Simulation summary

Calculations on CaZnO2 [I41/amd] with SevenNet-0 (machine-learned potential) (remark: without LO-TO splitting) yield a top zone-centre optical mode of 475 cm⁻¹.
With PET-OMAD-S (machine-learned potential), we obtain for In₂PN [P-4m2, no. 115] (remark: without LO-TO splitting) a top zone-centre optical mode of 444 cm⁻¹.
Calculations on InAl₂As₃ (indium aluminum arsenide) [I-4m2, no. 119] with PBEsol (remark: without LO-TO splitting) yield a top zone-centre optical mode of 368 cm⁻¹.
Calculations on NiPtCu₂ intermetallic [I4/mmm, no. 139] with PBEsol (remark: without LO-TO splitting) yield a top zone-centre optical mode of 254 cm⁻¹.
With PBEsol, we obtain for Cd₂MgS₃ (cadmium magnesium sulfide) [P3m1, no. 156] (remark: without LO-TO splitting) a top zone-centre optical mode of 355 cm⁻¹.
Calculations on Al₂ScInN₄ (aluminum scandium indium nitride) [P4mm, no. 99] with PBEsol (remark: without LO-TO splitting) yield a top zone-centre optical mode of 759 cm⁻¹.
With PBEsol, we obtain for TiSi₂C₃ [I-4m2, no. 119] (remark: without LO-TO splitting) a top zone-centre optical mode of 822 cm⁻¹.
Calculations on NaCl-type yttrium monoantimonide with PET-OMat-S (machine-learned potential) (remark: without LO-TO splitting) yield a top zone-centre optical mode of 152 cm⁻¹.
With PET-OMat-S (machine-learned potential), we obtain for NaN3 [R-3m] (remark: without LO-TO splitting) a top zone-centre optical mode of 2236 cm⁻¹.
Calculations on TaSiGe₂ [R-3m, no. 166] with PBEsol (remark: without LO-TO splitting) yield a top zone-centre optical mode of 270 cm⁻¹.
Calculations on NbSiC2 [P3m1] with PET-OMat-S (machine-learned potential) (remark: without LO-TO splitting) yield a top zone-centre optical mode of 705 cm⁻¹.
Calculations on TiNbCu₂ intermetallic [Pmmm, no. 47] with PBEsol (remark: without LO-TO splitting) yield a top zone-centre optical mode of 273 cm⁻¹.